Computed values

Within a mean-field microkinetic model on rev-vdW-DF2 (worse than guessing on published processes), thermal ALD of CuAl2 on Al/Cu-terminated θ-CuAl2(101) from Cu(hfac)(cod), then AlCl3, then H2 (doses: 10 Pa for 2 s then 100 Pa for 10 s then 100 Pa for 10 s, with 5 s purges, cod: 1,5-cyclooctadiene, hfac: hexafluoroacetylacetonate) (remark: this model missed its lab check; the precursor already loosens a ligand as it lands; the model has no sink for the precursor's carbon, so any that stays limits growth; saturation is unsure, as dense layers rebuild the surface; no growth of CuAl2; that may be false, as this functional puts deposition too far uphill) is found to have a net Al growth per cycle at 400 °C of 0.00 atoms/nm² and a net Cu growth per cycle at 400 °C of 0.00 atoms/nm².

An ordered alloy with Sb on 1 of 16 Ru sites in Ru (P63/mmc) (neutral Ru15Sb cell of symmetry P-6m2, in tension along [0001], other stresses relaxed) was studied in r²SCAN (remark: run without spin, though a magnetic state lies lower at the highest stress), where its true stress in tension at 1% strain equals 4.82 GPa, its true stress in tension at 2.5% strain equals 11.5 GPa, its true stress in tension at 5% strain equals 21.2 GPa, its true stress in tension at 7.5% strain equals 28.7 GPa, its true stress in tension at 8.8% strain equals 31.3 GPa and its true stress in tension at 10% strain equals 33.1 GPa.